the reaction Ru(cod)(CO)3* → Ru(cod)(CO)2* + CO* on Ru(0001) precovered with 1.3 cod per nm² (1.59 nm² cell, cod: 1,5-cyclooctadiene) was studied in harmonic transition-state theory on RPBE//rev-vdW-DF2 (remark: an adsorbed state may be short-lived; no saddle, as the path falls straight to the products; may be too fast, as any rise to the separated fragments isn't counted), where its log10 of the forward rate coefficient in s⁻¹ at 200 °C equals 13.0, its log10 of the forward rate coefficient in s⁻¹ at 300 °C equals 13.1 and its log10 of the forward rate coefficient in s⁻¹ at 400 °C equals 13.1.
C on O's site with added H near the interface of amorphous HfO2 on amorphous InGa3Zn2O8 (0.1 Å into the amorphous HfO2 from interface 1) was studied in HISS (remark: one site in one model; a metastable level in HSE06; the glass itself may hold the carrier; the same calculation in HSE06 missed its lab check), where its (0/-1) charge transition level above the VBM of amorphous InGa3Zn2O8 equals 3.79 eV.
Within r²SCAN, an extra Rh atom in amorphous SiOₓ with x = 1.5 (charge +3, Fermi level at mid-gap, mean over cells' lowest sites) (remark: not checked against measurements; the glass is a bond-switching model; the glass settled further in some cells) is found to have a solution energy referenced to bulk Rh of 7.00 eV and a solution energy relative to a free rhodium atom of 1.60 eV.
Cl⁻-induced Ti–N scission under aqueous conditions in the Ti(OH)3-NHTi(OH)3 cluster model of an oxidized titanium nitride surface (explicit solvation by 3 further H2O, 1 mol dm⁻³ etchant, mechanism in which the metal first coordinates the new ligand) was studied in ωB97M-V/SMD//B3LYP-D4 (remark: this method missed its lab check; the change with temperature is unreliable; the metal has fewer neighbors than in many solids, so may react far more easily than its film; the metal may hold too few waters; ωB97M-V's barriers on metals are below measured ones; forms with a further bridge, which can be much lower, were left out), where its Δ‡G at 80 °C (greatest increase from the reactants or any preceding local minimum) equals 32.1 kJ/mol and its log10 of the per-bond transition state theory rate in s⁻¹ at 80 °C in 1 M etchant equals 8.1.
The reaction Ni(PF3)2* + PF3(g) → Ni(PF3)3* at the added Ni atom (originally bonded to 3 Ni) on Ni(111) with an adatom (1.30 nm² cell) was studied in rev-vdW-DF2//r2SCAN+rVV10 (remark: not checked against measurements; a state may be metastable), where its ΔE_uptake of the ligand equals -1.04 eV.
antipolar Pbca-HfO2 with 12.5% of the host cations replaced by scandium and 3.12% of the oxygen sites left vacant to compensate (film constrained in plane to the (111) net of the polar phase, biaxially strained by -2%, own lowest-energy orientation, alloy modeled by one Hf28Sc4O62 SQS) was studied in r²SCAN (remark: not checked against measurements), where its energy referenced to the polar Pca21 film equals -13.4 meV per formula unit.
Within r2SCAN+rVV10, the etch step CH3F(g) → CH3 (on 1 Mo) + F (on 1 Mo) (CH3F breaking its C-F bond) on clean β-Mo2N(001) surface (1.44 nm² surface cell) (remark: its electronic state is in doubt; r2SCAN+rVV10's magnetism here may be an artefact; the surface is metastable, as it has a lower form) is found to have a Bader atomic charge of the reacting molybdenum atom in the transition-state structure of 1.18 e, a Bader atomic charge of the reacting carbon atom in the transition-state structure of 0.11 e and a Bader atomic charge of the reacting fluorine atom in the transition-state structure of -0.65 e.
N on O's site in alpha-quartz GeO2 [P3121] (net spin 1 μB at charge +2 and 2 μB at charge +1, in a metastable form at charge +1) was studied in HISS (remark: it has rearranged away from the named sites; the same atoms are lower as another defect; a lower electronic state was found; such values missed their lab check), where its vertical optical emission energy, conduction band to defect, charge +2 before capture equals 1.25 eV, its vertical optical transition energy for electron ionization at q = +1 equals 5.64 eV, its Eem^vert (h⁺ capture, initial q = +1) equals 1.27 eV and its vertical optical transition energy for hole ionization at q = +2 equals 5.67 eV.